DFT results

According to HSE, a Ni-on-La substitution in hexagonal lanthanum sesquioxide [P-3m1] (charge 0, spin 3/2, about C3v symmetry, nucleus: La with 7 O at 2.34 to 2.74 Å, 3.34 Å from the atom with the most spin, mean of 3 alike) (remark: hardly checked against measurements for such a metal; the isotropic part lacks core polarization) has a principal ¹³⁹La hyperfine value (smallest in size) of -0.99 MHz, a principal ¹³⁹La hyperfine value (middle in size) of -1.90 MHz and a principal ¹³⁹La hyperfine value (largest in size) of -2.00 MHz.